{"compound": "gas-phase dissociative ionization e⁻ + SiCl3(NEt2) → SiCl2(NEt2) + Cl⁺ + 2 e⁻", "method": "CCSD(T)//ωB97X-D3(BJ)", "remark": "not checked against measurements", "0 K thermochemical threshold energy [eV]": 17.65}
{"compound": "bare InAs(110) surface", "system": "band of the umbrella of CH3 bonded to Si (3 modes per cell) at the reacting site after the step SiMe3(NMe2) → SiMe3* + NMe2*, 1.6 nm² per periodic cell", "method": "PBEsol", "remark": "not checked against measurements; the product may have lower forms; rough, from few k-points", "IR intensity per cell summed over both in-plane directions [km/mol]": 110}
{"compound": "α-cristobalite SiO₂(101) with a single-silanol surface concentration of 4.9 × 10¹⁴ cm⁻²", "system": "reaction O-H* + B(OiPr)3 → O-B(OiPr)2* + iPrOH (first ligand exchange), A_cell = 1.63 nm²", "method": "transition-state theory on r2SCAN+rVV10", "remark": "this method missed its lab check on barriers", "log10(kf/s⁻¹) at 100 °C starting from the adsorbed pre-reaction complex": 0.8, "log10(kf/s⁻¹) at 200 °C starting from the adsorbed pre-reaction complex": 3.1, "log10(kf/s⁻¹) at 300 °C starting from the adsorbed pre-reaction complex": 4.6, "log10(kf/s⁻¹) at 400 °C starting from the adsorbed pre-reaction complex": 5.7}
{"compound": "CoCp2 adsorbed on hydroxylated monoclinic HfO2(001), with 7.6 bridging OH per nm²", "system": "coverage 0.95 per nm², intact", "method": "RPBE-D3//r2SCAN+rVV10", "remark": "not checked against measurements", "E_ads (negative for stable adsorption) [eV]": -0.65}
{"compound": "the reaction Mo((CH3)3CN)2(N(CH3)2)2* → Mo(CH3C(CH2)(CH3)N)((CH3)3CN)(N(CH3)2)2* + H* on Mo(110) precovered with 9.1 CO per nm²", "system": "1.75 nm² cell", "method": "RPBE//rev-vdW-DF2", "remark": "the barrier may be far too high, as the path may not begin at the reactant's lowest pose; the reactant is unbound in this method, so this means little", "activation energy (Ea) relative to the adsorbed reactant state [eV]": 1.35}
{"compound": "hydroxylated α-Al₂O₃(0001) (15.3 bridging OH/nm²)", "system": "band of the bend of OH bonded to two Al (the 2nd highest in wavenumber of 4 such; one mode per cell) at the reacting site after the step O-SiMe3* + ZnEt2 → O-ZnEt* + SiMe3Et (earlier: SiMe3(NMe2) binds at O-H and loses NMe2 as HNMe2), 1.4 nm² per periodic cell", "method": "rev-vdW-DF2", "remark": "not checked against measurements; the product may have lower forms", "surface-normal component of the infrared intensity per cell [km/mol]": 19}
{"compound": "gas-phase abstraction Ir(acac)(cod) + CH3 → Ir(cyclo[CH2CH2CHCHCH2CHCHCH])(acac) + CH4", "system": "acac: acetylacetonate, cod: 1,5-cyclooctadiene", "method": "PBE0-D3(BJ)//ωB97X-D3(BJ)", "remark": "the same calculation in ωB97M-V missed its lab check on activation energies", "H(TS) − H(separated reactants) at 298 K on the doublet (S = 1/2) surface [kJ/mol]": 19.5}
{"compound": "amorphous 3:1:2 indium-gallium-zinc oxide", "system": "O atom (bonded to 4 In; 3.10 Å from the defect) at an O vacancy with one H 3.3 Å away (charge -1; as H on metal; the missing O was bonded to 3 In and 1 Zn; the metals nearest to the vacant site are In at 1.7 Å, In at 2.1 Å, In at 2.5 Å, In at 2.7 Å and Zn at 3.7 Å)", "method": "HSE06 on r2SCAN geometries", "remark": "such values missed their lab check; a learned potential made the glass; it may ionize in a larger cell; metals trap two of the electrons, and in HSE06 such forms are almost never as stable as charge +1", "oxygen-17 quadrupolar coupling C_Q [MHz]": -1.61}
{"compound": "N_O defect near the interface between amorphous Al₂O₃ and the amorphous InGa₃Zn₂O₈ beneath it", "system": "1.8 Å into the amorphous Al2O3 from interface 1, at a site bonded to 2 Al + 1 Ga, Fermi level at the VBM of amorphous InGa3Zn2O8, against N2 molecules and O2 molecules", "method": "HISS", "remark": "one site in one model; includes a wider rearrangement of the stack; not checked against measurements", "defect formation energy in charge state +2 [eV]": 0.01}
{"compound": "AlN", "system": "Mn_Al, 0 charge state, spin-2, near-C_3v symmetry", "method": "DD-PBE0 on HSE06 geometries", "spin population summed over all Al atoms [electrons]": 0.10, "spin population summed over all Mn atoms [electrons]": 3.76, "spin population summed over all N atoms [electrons]": 0.13}
{"compound": "InGaZnO₄ glass", "system": "reaction In-O + H2 → In-H + H-O of one molecule with one In-O bond, at the bond with the most stable TS found", "method": "r2SCAN on r2SCAN+rVV10 geometries", "remark": "barely checked against measurements; a learned potential made the glass; probably about 0.2 eV too low, to judge by coupled cluster on molecules; the search is unsure in glasses with a metal; reducing the cations instead may be far more favourable", "Ea (from the molecule's lowest state next to the bond) [eV]": 0.20}
{"compound": "amorphous In-Zn oxide (In:Zn = 1:2)", "system": "In atom (bonded to 4 O at 2.01 to 2.08 Å), defect-free, quenched sample 5", "method": "HSE06 on r2SCAN geometries", "remark": "such values missed their lab check, which had only other elements; a learned potential made the glass", "C_Q(¹¹⁵In) [MHz]": 168}
{"compound": "thermal atomic layer deposition of Co on Co(0001) using Co(iPr-amd)2 followed by (CH₃)₃CNH₂", "system": "doses: 10 Pa for 2 s then 100 Pa for 10 s, with 5 s purges, iPr-amd: N,N'-diisopropylacetamidinate", "method": "a mean-field microkinetic model on rev-vdW-DF2 (worse than guessing on published processes)", "remark": "this model missed its lab check; the precursor already loosens a ligand as it lands; the model has no sink for the precursor's carbon, so any that stays limits growth; saturation is unsure, as dense layers rebuild the surface; no growth of Co, with solid C favoured; that may be false, as this functional puts deposition too far uphill", "net GPC (Co, 100 °C) [atoms/nm²]": 0.00, "net GPC (Co, 200 °C) [atoms/nm²]": 0.00, "net GPC (Co, 300 °C) [atoms/nm²]": 0.00, "net GPC (Co, 400 °C) [atoms/nm²]": 0.00}
{"compound": "the gas-phase abstraction GaF3 + GeH3 → GaF2 + GeH3F", "method": "r2SCAN-D4//ωB97X-D3(BJ)", "remark": "the same calculation in ωB97M-V missed its lab check on activation energies; the saddle lies below the separated products", "H(TS) − H(separated reactants) at 298 K on the doublet (S = 1/2) surface [kJ/mol]": -30.0}
{"compound": "aluminum substituted on an W site at the coincidence interface of tetragonal WSi₂(110) with Si-terminated 3C-polytype SiC(111)", "system": "one solute per 0.71 nm² of interface, lattice-matched at 4:9 surface cells with a 0.2° twist, mismatch strain of -1.7% and -2.5% taken up by SiC", "method": "RPBE", "remark": "not checked against measurements; an idealized interface, with no sites tried inside the SiC", "energy of the solute at its most stable segregation site minus that on a substitutional site in bulk WSi₂ [eV]": -1.73}
{"compound": "amorphous In-Ga oxide (In:Ga = 1:1)", "system": "Ga atom (bonded to 5 O; 3.55 Å from the defect) at an O vacancy (charge +2; the missing O was bonded to 2 In and 1 Ga; nearest metals In at 1.9 Å, In at 2.3 Å, Ga at 2.6 Å, Ga at 3.1 Å and In at 3.2 Å)", "method": "LAK on r2SCAN geometries", "remark": "such values missed their lab check; a learned potential made the glass", "gallium-71 quadrupolar coupling C_Q [MHz]": -19.4}